Calculations on interstitial Au in ZrO2 [Pca21] with HSE06 (remark: this charge state isn't settled) yield a closest gold–oxygen distance, charge state -4 of 2.41 Å and a closest gold–oxygen distance, charge state -5 of 2.45 Å.